Computed values

Compound; Symmetry; System; Functional; Remark; Result
diamond-cubic Ge; -; aluminum substitutional paired with a nitrogen substitutional, most favourable atomic arrangement for each defect charge; HSE06; -; "P_min (q = -2, EF at VBM), lowest principal value of the elastic dipole tensor Pij (P > 0 for expansion) -15.1 eV; median eigenvalue of Pij for q = -2 and EF = Ev (positive = lattice expansion) -14.4 eV; most positive principal value of the elastic dipole tensor for charge state -2, Fermi level pinned at the VBM (positive for an expansive defect) 4.4 eV"
zinc-blende GaAs; F-43m; As on Ga's site next to Te on As's site, charge 0, spin 1/2, about C3v symmetry, nucleus: Ga with 4 As at 2.45 to 2.46 Å, 8.11 Å from the atom with the most spin, mean of 6 alike; PBEsol on HSE06 geometries; -; atomic spin population (Voronoi partitioning) 0.007 electrons
0.25 ML O(fcc)/Ir(111)-(2×2); -; "Cl atom (bonded to Ge; 2.1 Å above the adsorbate-free surface's top heavy atom; one of 2 alike) of intact adsorbed GeCl4, areal coverage of 0.98 per square nanometer"; r2SCAN ΔSCF on r2SCAN+rVV10 geometries; "its lab check passed, but had no case like this; at best metastable, as a reacted form is lower"; EB(Cl 2p3/2) (EF = 0, calibrated to one experimental line) 198.27 eV
amorphous InGaZnO4 with 6.9 OH per nm²; -; band of the O-H stretch of hydrogen-bonded OH bonded to Mo (one mode per cell) at the reacting site after the step O-MoO2Cl* + H2O → O-MoO2(OH)* + HCl (earlier: MoO2Cl2 binds at O-H and loses Cl as HCl), 1.2 nm² cell; rev-vdW-DF2; "such values missed their lab check in r2SCAN+rVV10; one small patch, and a learned potential made the glass; the product may have lower forms"; harmonic wavenumber 1870 cm-1
reaction Mo(CH3NCH2)(N(CH3)2)* → Mo(N(CH3)2)* + CH3NCH2* on Si-terminated Mo5Si3(110); -; -; harmonic transition-state theory on rev-vdW-DF2; this method missed its lab check on barriers; "log10 of the forward rate coefficient in s⁻¹ at 200 °C 2.5; log10 of the forward rate coefficient in s⁻¹ at 300 °C 4.4; log10 of the forward rate coefficient in s⁻¹ at 400 °C 5.7; log10 of the reverse rate constant in s⁻¹ at 300 °C, per site at unit coverages 2.6"
gaseous W(CO)4(NMe3); -; name: tetracarbonyl(trimethylamine)tungsten; binary-encounter-Bethe (BEB) theory on G0W0 levels//ωB97X-D3(BJ); not checked against measurements; "maximum total electron-impact ionization cross section 30.5 Å²; electron ionization (EI) cross-section peak energy 79 eV"
cubic Al₃As₄In; P-43m, No. 215; interstitial silicon, chemically ordered alloy; DD-RSH-CAM; the guest may have taken a host atom's site; shortest Si–As separation, defect charge +4 2.36 Å
Sn diffusion along the Σ3 (112)[1-10] symmetric tilt grain boundary in bcc Mo; -; -; r2SCAN; this method missed its lab check; "Q along [1-10] (formation + migration) 3.96 eV; Q along [11-1] (formation + migration) 3.69 eV; minimum activation energy over directions, referenced to bulk diffusion -0.46 eV; lowest grain-boundary diffusion activation energy relative to bulk, including the segregation energy -0.72 eV"
ethanol vapor adsorbed on unpassivated Ni(100); -; non-dissociative adsorption, θ = 1.04 nm⁻²; r2SCAN+rVV10; -; "shortest bond from adsorbate O to surface Ni 2.11 Å; largest change in d(C–O) from the free to the adsorbed molecule 0.043 Å; largest change in d(O–H) from the free to the adsorbed molecule 0.013 Å"
wurtzite GaN; P63mc; interstitial Na, charge +1, no free-carrier scattering, 1e20 defects/cm³; HSE06 (partly with r2SCAN force constants) + T-matrix and Boltzmann transport; "the same calculation in r2SCAN missed its lab check on dopants that give free carriers; the defect's scattering is probably a little low"; "mean phonon relaxation rate due to defect scattering at 1 THz 0.034 ns⁻¹; mean phonon relaxation rate due to defect scattering at 1.5 THz 0.18 ns⁻¹; mean phonon relaxation rate due to defect scattering at 2 THz 0.60 ns⁻¹; mean phonon relaxation rate due to defect scattering at 3 THz 3.8 ns⁻¹; mean phonon relaxation rate due to defect scattering at 4 THz 42 ns⁻¹; mean phonon relaxation rate due to defect scattering at 6 THz 92 ns⁻¹"
clean bixbyite-type In₂O₃(111); -; "etch step *In + *OH + HF(g) → *In-F + H2O(g) (HF turning OH into H2O; once the site has reacted with 1 HF), 1.78 nm² surface cell"; RPBE//r2SCAN+rVV10; "not checked against measurements; the barrier may be largely the molecule's release from another site"; "activation energy from the adsorbed state 0.99 eV; transition-state energy minus the sum of the isolated reactant energies 0.37 eV; reverse activation energy relative to the adsorbed products 0.41 eV"
bare rutile TiO2(110); -; ordered monolayer of the carboxylic acid C7H6O2 (R-COOH → RCOO* + H*, R = phenyl, H* on a surface anion); r2SCAN+rVV10 on rev-vdW-DF2 geometries; "this kind of calculation missed its lab check; sensitive to the slab's thickness; at one density or more, not every molecule is bonded to the surface; at one density or more, protons moved, so the layer isn't quite the equation's product"; grafting density giving the lowest per-molecule energy (of 2.61, 3.49 and 5.23) 2.61 molecules/nm²